optB88-vdW//rev-vdW-DF2 run on the reaction SiH3Cl* → SiH3* + Cl* on Si-terminated TaSi2(10-12) precovered with 7.9 Br per nm², 1.53 nm² cell (remark: the same calculation in rev-vdW-DF2 missed its lab check on clean surfaces' barriers; the surface itself rearranges; an adsorbed state may be short-lived; the layer has a lower arrangement that the search missed; the layer rearranges into a higher form than its reference, and a lower one may exist; may include a further rebuilding of the surface) finished: forward activation barrier from the adsorbed reactant = 2.11 eV
PBE0-D3(BJ) on r²SCAN+rVV10 geometries run on amorphous phase of Ta3N5, reaction Ta-N + HBr → Ta-Br + H-N of one molecule with one Ta-N bond, bond selected as typical, Ta–N distance 2.18 Å, first shell of 6 N for the attacked Ta and 3 Ta for the leaving N, Ta–N–Ta angles involving the bond 92°, 95° (remark: a learned potential made the glass) finished: calculated band gap at Γ of the host cell before the molecule is added = 3.05 eV
optB88-vdW//rev-vdW-DF2 run on reaction Rh(EtCp)(cod)* + O* → Rh(cyclo[CH2CH2CHCHCH2CHCHCH])(EtCp)* + OH* on Rh(100), cod: 1,5-cyclooctadiene (remark: the same calculation in rev-vdW-DF2 missed its lab check; an adsorbed state has a lower form, perhaps behind a barrier; a lower path, on which other bonds change too, may exist) finished: ΔE‡ from the separately adsorbed reactants = 1.48 eV
rev-vdW-DF2 run on splitting of surface-bound AlH(CH3)2 into surface-bound Al(CH3)2 and H on the Al/Co-terminated (110) face of CoAl already carrying 14.3 adsorbed aluminum atoms per square nanometer, surface cell area 0.91 nm² (remark: this method missed its lab check on clean surfaces' barriers) finished: transition-state energy referenced to the vapour-phase reactant = -1.57 eV, ETS(covered) − ETS(clean), both relative to the gas phase = 0.96 eV
rev-vdW-DF2 with HSE06 band edges run on ordered Ga0.875Al0.125As in #216, H substitutional on As (H_As), ordered alloy, 16e Wyckoff site, 4-fold Ga coordination, average bond length 2.46 Å, chemical potentials of the pure elements (remark: not checked against measurements) finished: formation energy for EF in the middle of the band gap = 2.75 eV, thermodynamically stable charge state at EF = E_VBM + Eg/2 = 0.00 e
ωB97M-V//ωB97X-D3(BJ) run on the gas-phase oxidative addition Ir(hfac)(CO)2 + N2H4 → Ir(hfac)(NH2)2(CO)2, hfac: hexafluoroacetylacetonate (remark: this method missed its lab check on activation energies; spin-contaminated) finished: Δ‡H at 298 K (singlet PES, referenced to separated reactants) = 179.8 kJ/mol
r2SCAN run on zinc-blende AlAs in #216, As vacancy (V_As), total magnetic moment 0 μB for q = +3 and 1 μB for q = +2 (remark: one charge is never the lowest (negative U); such energies were too low in their lab check) finished: vertical emission energy for radiative electron capture at charge state +3 = 1.23 eV, vertical optical transition energy for hole ionization at q = +3 = 0.58 eV
r²SCAN+rVV10 on rev-vdW-DF2 geometries run on bare tetragonal SrTiO3(001), TiO2-ended, ordered monolayer of the amine C18H39N (R-NH2 → RNH2*, R = octadecyl), 4.95 molecules/nm², 3 per cell (remark: this kind of calculation missed its lab check; such changes were mostly too negative) finished: work function shift ΔΦ on coating (vacuum-level step, excluding band bending) = -2.67 eV
HSE06 on r²SCAN+rVV10 geometries run on single-layer SnS-type Pb2SSe with upper Pb/S and lower Pb/Se atoms, structural relaxation initialized in a polar state (remark: not checked against measurements) finished: 2D in-plane polarisation = 96 pC/m, electric potential of the vacuum above relative to the vacuum below = 0.103 V, Z_eff per metal atom over its polar displacement = 4.4 e
r²SCAN-D4//ωB97X-D3(BJ) run on gas-phase dissociative electron attachment e⁻ + Pt(CO)3(NMe3) → Pt(CO)2(NMe3)⁻ (as loosely held pieces) + CO (remark: not checked against measurements) finished: minimum energy thermochemically required for the reaction at 0 K = 0.28 eV
HSE06-D3(BJ)//r²SCAN+rVV10 with a ωB97M-V cluster correction run on α-cristobalite SiO2(101) at a hydroxyl coverage of 4.9 nm⁻² (one OH per silanol Si), reaction Ge-O-H* + SiMe3(NMe2) → Ge-O-SiMe3* + HNMe2 (next cycle's ligand exchange; following O-H* + GeCl4 → O-GeCl3* + HCl and then O-GeCl3* + H2O → O-GeCl2(OH)* + HCl and then O-GeCl2(OH)* + H2O → O-GeCl(OH)2* + HCl and then O-GeCl(OH)2* + H2O → O-Ge(OH)3* + HCl; the grafted Ge is bonded to one O of the surface), 1.63 nm² supercell (remark: not checked against measurements) finished: adsorption energy prior to reaction (negative values indicate binding) = -0.99 eV, energy of reaction ΔEr (reactants and products both separated) = -1.04 eV, ΔE_rxn from separated reactants to products still adsorbed on the surface = -1.36 eV, energy required to desorb the gaseous product = 0.32 eV
PBEsol (partly with r²SCAN force constants) + T-matrix and Boltzmann transport run on B4 ZnO, Sr substitutional on Zn (Sr_Zn), uncharged defects, mean over crystal directions (remark: the same calculation in r2SCAN missed its lab check) finished: phonon thermal conductivity at 300 K and a defect density of 1 × 10¹⁷ cm⁻³ = 46.3 W/(m K), lattice component of the thermal conductivity at 300 K with 1 × 10¹⁸ defects per cm³ = 45.8 W/(m K), κph (T = 300 K, n_def = 1 × 10¹⁹ cm⁻³) = 41.7 W/(m K), κph (T = 300 K, N_def = 1 × 10²⁰ cm⁻³) = 29.4 W/(m K), phononic thermal conductivity at 300 K with 1 × 10²¹ defects per cubic centimetre = 13.4 W/(m K)